Compound, Symmetry, System, Theory, out-of-plane strain ε⊥ for the (110) orientation [%]
K2MgGeSe4, "I-42m, #121", +1.2% biaxial strain in the (110) plane, r2SCAN, -0.804
ZrNi2Si2, "I4/mmm, #139", -0.75% biaxial strain in the (110) plane, r2SCAN, 0.697
chalcopyrite ZnSiN2, -, +3% biaxial strain in the (110) plane, HSE06, -1.635
MgS, "P42/mnm, #136", +1% biaxial strain in the (110) plane, r2SCAN, -0.993
ZrNi6Al, P4/mmm, +3% biaxial strain in the (110) plane, r2SCAN, -2.138
Bi2OS2, "P4/nmm, #129", +3% biaxial strain in the (110) plane, HSE06+D3, -0.904
FeIr3, P4/mmm, +2.4% biaxial strain in the (110) plane, PBEsol, -1.156
T′-La2CuO4, "I4/mmm, #139", +3% biaxial strain in the (110) plane, r2SCAN, -1.418
Y2CuZnAs2O2, "P-4m2, #115", +1.6% biaxial strain in the (110) plane, r2SCAN, -1.021
alpha-cristobalite SiO2, "P41212, #92", +2% biaxial strain in the (110) plane, HSE06, 0.232
tetragonal BaO2, I4/mmm, -1.5% biaxial strain in the (110) plane, HSE06, 0.968
Ta3Nb4, I4/mmm, -0.75% biaxial strain in the (110) plane, r2SCAN, 0.854
InBN2, "P-4m2, #115", -1.5% biaxial strain in the (110) plane, r2SCAN, 1.491
LaPtAs, "I41md, #109", +1.5% biaxial strain in the (110) plane, r2SCAN, -1.470
CdHg2ZnTe4, "P-4m2, #115", +2% biaxial strain in the (110) plane, HSE06, -2.517
ZrIr2Zn, "P4/mmm, #123", +1.5% biaxial strain in the (110) plane, r2SCAN, -1.058
Ta2Co, "I4/mcm, #140", -2% biaxial strain in the (110) plane, r2SCAN, 2.264
VIr2Rh, "P4/mmm, #123", +2% biaxial strain in the (110) plane, r2SCAN, -0.967
cristobalite-type BAsO4, -, -1.2% biaxial strain in the (110) plane, r2SCAN, 0.825
LiIn2SbTe2, "I-4m2, #119", -1.5% biaxial strain in the (110) plane, HSE06, 1.540
Ti5MoCo4, "P4/mmm, #123", -0.75% biaxial strain in the (110) plane, r2SCAN, 0.772
ZrWCoSi2, I-4m2, -1.5% biaxial strain in the (110) plane, r2SCAN, 1.096